HSE06 run on Li2MgCl4 [Cmmm], Sb substitutional on Mg (SbMg), site fraction 1/4 (remark: doubtful: it includes the strain energy of another functional's geometry) finished: substitutional energy = 5.59 eV
BLYP run on Lu2Ir2O7 pyrochlore, neutral Lu antisite on the Ir site (LuIr), pure-element reservoirs, 44-atom supercell (remark: doubtful: it includes the strain energy of another functional's geometry) finished: formation enthalpy = -5.44 eV
PBEsol+DMFT run on Ti2CuAl3 [P63/mmc] finished: largest local d moment surviving at long times in the paramagnet = 0.383 Bohr magnetons, max. instantaneous d moment = 1.687 Bohr magnetons
r2SCAN run on Rb2GeClBr3 [Immm], (100) surface, 12.9 Å film finished: IP = 4.85 eV
PBEsol+SOC run on UPt (11-20) surface [R-3m], thickness t = 5.7 Å finished: work function φ = 3.71 eV
r2SCAN run on MnFe3Ni (11-20) surface [R3m], thickness t = 6.1 Å finished: magnetic moment per atom = 2.56 μB/atom
HSE06 run on barium acetylide (010) surface [C2/c], thickness t = 9.4 Å finished: calculated E_g^dir = 3.203 eV
PBEsol run on Zr6PdSe2, (10-10) film, ≈13-Å-thick layer with the outermost Zr substituted by Ti, indices in the ordered crystal's lattice basis finished: magnetic moment per atom = 0.16 μB/atom
r2SCAN run on InPS2Se2 [P1], Si substitutional on In (SiIn), site fraction 1/6 finished: substitutional energy = 1.82 eV
rev-vdW-DF2 run on Hf3ZrSe7Te [P3m1], Br substitutional on Se (BrSe) (site 5 of 7), site fraction 1/21 finished: DOS near E_F (about ±0.4 eV) = 0.264 states/eV per atom
r2SCAN run on CaIrO3-type magnesium metagermanate, Zn substitutional on Ge (ZnGe), site fraction 1/6 finished: a = 2.844 Å, unit cell dimension b = 9.320 Å, c lattice constant = 6.947 Å, mean distance between the dopant and its 6 nearest neighbours = 2.046 Å, relative change in volume per atom = 1.240 %
PBEsol run on Cs2LiCrBr6 [P-3m1] finished: magnetic moment per atom = 0.30 μB/atom
HSE06 run on Rb2MgCrH6 [P-3m1] finished: mean atomic volume = 16.1 Å3/atom
r2SCAN+D3(BJ) run on RbNaMgO2 (001) surface [C2/c], thickness t = 9.3 Å finished: surface energy per unit area = 0.99 J/m2
PBEsol run on RhSnTe (110) surface [P21/c], thickness t = 8.8 Å finished: IP = 4.62 eV
PBEsol run on Zn2CdTe3 [Cmc21], neutral Cd antisite on the Zn site (CdZn), pure-element reservoirs, 36-atom supercell finished: formation enthalpy = 0.12 eV